Computed values

When Li3Pu3VS8 (space group No. 166) is calculated with DFT (r2SCAN), the plasma frequency ωp is 0.31 eV, the rms electron group velocity at EF is 0.43 ×10⁵ m/s, the electrical resistivity times electron MFP is 277 ×10⁻¹⁶ Ω m², the minimum plasma energy ħω_p is 0.09 eV, the largest principal plasma frequency is 0.38 eV and the figure of merit ρλ along the optimal transport axis is 198 ×10⁻¹⁶ Ω m².
When Ni5SnSb (space group P4/mmm) is calculated with DFT (r2SCAN), the plasma frequency ωp is 3.86 eV, the rms electron group velocity at EF is 3.95 ×10⁵ m/s, the electrical resistivity times electron MFP is 13.7 ×10⁻¹⁶ Ω m², the minimum plasma energy ħω_p is 3.56 eV, the largest principal plasma frequency is 4.40 eV and the figure of merit ρλ along the optimal transport axis is 10.6 ×10⁻¹⁶ Ω m².
When D019 Mg0.25Cd0.75 is calculated with DFT (r2SCAN), the plasma frequency ωp is 6.60 eV, the rms electron group velocity at EF is 11.1 ×10⁵ m/s, the electrical resistivity times electron MFP is 13.2 ×10⁻¹⁶ Ω m², the minimum plasma energy ħω_p is 6.56 eV, the largest principal plasma frequency is 6.68 eV and the figure of merit ρλ along the optimal transport axis is 12.8 ×10⁻¹⁶ Ω m².
When HfAgZn (space group P4/nmm) is calculated with DFT (r2SCAN), the plasma frequency ωp is 4.53 eV, the rms electron group velocity at EF is 5.63 ×10⁵ m/s, the electrical resistivity times electron MFP is 14.0 ×10⁻¹⁶ Ω m², the minimum plasma energy ħω_p is 4.40 eV, the largest principal plasma frequency is 4.60 eV and the figure of merit ρλ along the optimal transport axis is 13.3 ×10⁻¹⁶ Ω m².
When Sr3Rh2Ga (space group Pnma) is calculated with DFT (r2SCAN), the plasma frequency ωp is 2.13 eV, the rms electron group velocity at EF is 2.99 ×10⁵ m/s, the electrical resistivity times electron MFP is 34.8 ×10⁻¹⁶ Ω m², the minimum plasma energy ħω_p is 1.75 eV, the largest principal plasma frequency is 2.72 eV and the figure of merit ρλ along the optimal transport axis is 22.7 ×10⁻¹⁶ Ω m².
We ran DFT (r2SCAN) on La3PtGe3 (space group No. 12) and found that its plasma frequency ωp is 1.44 eV, its rms electron group velocity at EF is 2.44 ×10⁵ m/s, its electrical resistivity times electron MFP is 65.7 ×10⁻¹⁶ Ω m², its minimum plasma energy ħω_p is 1.21 eV, its largest principal plasma frequency is 1.57 eV and its figure of merit ρλ along the optimal transport axis is 56.8 ×10⁻¹⁶ Ω m².
We ran DFT (r2SCAN) on Sr2LaIn (space group No. 99) and found that its plasma frequency ωp is 2.39 eV, its rms electron group velocity at EF is 3.27 ×10⁵ m/s, its electrical resistivity times electron MFP is 32.9 ×10⁻¹⁶ Ω m², its minimum plasma energy ħω_p is 1.33 eV, its largest principal plasma frequency is 2.77 eV and its figure of merit ρλ along the optimal transport axis is 26.1 ×10⁻¹⁶ Ω m².
When Ca2MgAg (space group No. 123) is calculated with DFT (r2SCAN), the plasma frequency ωp is 5.58 eV, the rms electron group velocity at EF is 6.52 ×10⁵ m/s, the electrical resistivity times electron MFP is 11.3 ×10⁻¹⁶ Ω m², the minimum plasma energy ħω_p is 5.33 eV, the largest principal plasma frequency is 5.70 eV and the figure of merit ρλ along the optimal transport axis is 11.1 ×10⁻¹⁶ Ω m².